Calculated properties

crystal; case; method; remark; result
low-cristobalite SiO2(101) with 4.9 single silanol groups per square nanometre; "reaction O-SiMe2(NMe2)* + O3 → O-SiMe2(NMeCH2-OOOH)* (oxidant's insertion; following O-H* + SiMe2(NMe2)2 → O-SiMe2(NMe2)* + HNMe2; the grafted Si is bonded to one O of the surface), cell cross-section 1.63 nm² parallel to the surface"; HSE06-D3(BJ)//r2SCAN+rVV10; "not checked against measurements; a lower path may exist; one determinant describes ozone poorly; the surface has already gained unpaired spins"; activation energy from the adsorbed state 0.04 eV
H-terminated Si(110) except at the reaction site; reaction SiH2Cl2(g) → SiH2Cl* + Cl* (dissociative adsorption) at two bonded surface atoms (bare Ge and bare Ge), cell cross-section 1.25 nm² parallel to the surface; RPBE//r2SCAN+rVV10; r2SCAN+rVV10 missed its lab check on barriers; "activation energy from the adsorbed state 0.54 eV; apparent activation energy (TS relative to the separated reactants) 0.76 eV; activation energy of the reverse reaction 1.35 eV; ΔE‡_overall, largest rise from any state to a subsequent one 0.76 eV"
(111) surface of silicon with every outermost atom terminated by a single hydrogen atom; etch step (*Si)GeH2Cl + HF(g) → *SiH + GeH2ClF(g) (HF breaking the last Ge-Si back bond), computational cell spanning 1.15 nm² in the surface plane; HSE06-D3(BJ)//r2SCAN+rVV10 with a CCSD(T) cluster correction; r2SCAN+rVV10 missed its lab check on barriers; "activation energy from the adsorbed state 2.40 eV; E(TS) − E(separated reactants) 2.16 eV; reverse barrier from the adsorbed products 2.30 eV"